At the hybrid DFT (HSE06) level, an interface-adjacent O vacancy for o-Hf0.5Zr0.5O2(100) on a-Al2O3 (1.9 Å from interface 2 in a-Al2O3, coordinated by 3 Al) (remark: one site in one model; not converged with the cell's size; a lower structure may be missing; this method missed its lab check; includes rebonding) shows a mass-weighted distortion ΔQ (+2/0) of 17.5 amu^½ Å.
At the HISS level, the vacancy–Lu complex (Va_O–Lu_Hf) in monoclinic hafnium oxide (P21/c, no. 14) (on O bonded to 3 Hf at 2.08 Å on average, magnetization 0 μB per cell at charge +1 and 1 μB per cell at charge 0, not the lowest-energy form at charge 0) shows a total mass-weighted distortion ΔQ (+1/0) of 3.68 amu^½ Å and a largest atom displacement on changing charge state, +1/0 of 0.27 Å.
At the DFT (r2SCAN) level, Sn-site Tc (Tc_Sn) in tetragonal rutile tin dioxide (total magnetic moment 2 μB for q = +1 and 3 μB for q = 0) shows a total mass-weighted distortion ΔQ (+1/0) of 1.15 amu^½ Å and a largest atom displacement on changing charge state, +1/0 of 0.07 Å.
At the DD-r2SCAN level, Ga-site Cd (Cd_Ga) in β-gallium oxide (Ga sublattice position coordinated by 6 O atoms, mean separation 2.00 Å, total spin magnetization 2 μB (charge state +1), 1 μB (charge state 0)) shows a total mass-weighted distortion ΔQ (+1/0) of 2.79 amu^½ Å and a largest atom displacement on changing charge state, +1/0 of 0.21 Å.
According to HISS, Sc on La's site in hexagonal La2O3 (P-3m1) (net spin 1 μB at charge +1 and 0 μB at charge 0) has a total mass-weighted distortion ΔQ (+1/0) of 3.49 amu^½ Å and a largest atom displacement on changing charge state, +1/0 of 0.15 Å.
At the DFT (r2SCAN) level, Sc on Si's site next to a vacancy of Si in 4H-SiC (P63mc) (on the hexagonal site of Si and the quasi-cubic site of Si, net spin 2 μB at charge -1 and 3 μB at charge -2, in a metastable form at charge -1) (remark: the same atoms are lower as another defect; may be a broken-symmetry spin state; the spin is unsure; the pair isn't bound at some charges) shows a total mass-weighted distortion ΔQ (-1/-2) of 0.65 amu^½ Å and a largest atom displacement on changing charge state, -1/-2 of 0.10 Å.
At the HISS level, the Zr–S complex (Zr_Si–S_O) in alpha-quartz silica (P3221, no. 154) (spin state with total moment 0 μB for defect charge +2 and 1 μB for defect charge +1, metastable form of the defect at charge +2) (remark: it has rearranged away from the named sites) shows a total mass-weighted distortion ΔQ (+2/+1) of 7.78 amu^½ Å and a largest atom displacement on changing charge state, +2/+1 of 0.73 Å.
According to DFT (r2SCAN), Ga-site Rh (Rh_Ga) in CuAu-type In0.5Ga0.5As (total magnetic moment 1 μB for q = +1 and 2 μB for q = 0) (remark: the spin is unsure) has a total mass-weighted distortion ΔQ (+1/0) of 2.38 amu^½ Å and a largest atom displacement on changing charge state, +1/0 of 0.10 Å.
At the hybrid DFT (HSE06) level, interstitial hydrogen near the interface between Al2O3 and Ge(001) (1.8 Å into the amorphous Al2O3 from interface 1, the upper (001) face of Ge against Al2O3, bonded to 1 O at charge +1, bonded to 1 O at charge -1) (remark: one site in one model; the H stays a proton, with its electrons on the stack's own atoms; this method missed its lab check; includes rebonding) shows a mass-weighted distortion ΔQ (+1/-1) of 17.2 amu^½ Å.
According to hybrid DFT (HSE06), Si-site B (B_Si) in zircon-type hafnium silicate (total magnetic moment 2 μB for q = +1 and 1 μB for q = 0) (remark: the same atoms are lower as another defect) has a total mass-weighted distortion ΔQ (+1/0) of 3.09 amu^½ Å and a largest atom displacement on changing charge state, +1/0 of 0.19 Å.
At the HISS level, the vacancy–B complex (Va_N–B_Al) in aluminum nitride (spin state with total moment 1 μB for defect charge -2 and 0 μB for defect charge -3, metastable form of the defect at charge -2) (remark: it has rearranged away from the named sites; one charge is never the lowest (negative U); the same atoms are lower as another defect) shows a total mass-weighted distortion ΔQ (-2/-3) of 1.84 amu^½ Å and a largest atom displacement on changing charge state, -2/-3 of 0.24 Å.
According to hybrid DFT (HSE06), the vacancy–Zn complex (Va_Ga–Zn_Ga) in gallium nitride (total magnetic moment 1 μB for q = +1 and 0 μB for q = 0) (remark: the same atoms are lower as another defect) has a total mass-weighted distortion ΔQ (+1/0) of 1.86 amu^½ Å and a largest atom displacement on changing charge state, +1/0 of 0.14 Å.
At the hybrid DFT (HSE06) level, Al-site Zr (Zr_Al) in sapphire (alumina) (total magnetic moment 1 μB for q = 0 and 2 μB for q = -1) shows a total mass-weighted distortion ΔQ (0/-1) of 1.22 amu^½ Å and a largest atom displacement on changing charge state, 0/-1 of 0.09 Å.
At the DD-r2SCAN level, O-site N (N_O) in monoclinic zirconia (P21/c, no. 14) (O sublattice position coordinated by 3 Zr atoms, mean separation 2.09 Å, total spin magnetization 0 μB (charge state +1), 1 μB (charge state 0)) (remark: one charge is never the lowest (negative U)) shows a total mass-weighted distortion ΔQ (+1/0) of 5.49 amu^½ Å and a largest atom displacement on changing charge state, +1/0 of 0.86 Å.
According to DD-r2SCAN, a vacant La site (Va_La) in rhombohedral lanthanum aluminate (total magnetic moment 3 μB for q = 0 and 2 μB for q = -1) (remark: the spin is unsure) has a total mass-weighted distortion ΔQ (0/-1) of 3.05 amu^½ Å and a largest atom displacement on changing charge state, 0/-1 of 0.22 Å.
According to HISS, the H–Si complex (H_i–Si_N) in beta-silicon nitride (on N bonded to 3 Si at 1.74 Å on average, magnetization 0 μB per cell at charge +2 and 1 μB per cell at charge +1, not the lowest-energy form at charge +2) (remark: one charge is never the lowest (negative U); the pair isn't bound at some charges) has a total mass-weighted distortion ΔQ (+2/+1) of 2.98 amu^½ Å and a largest atom displacement on changing charge state, +2/+1 of 0.37 Å.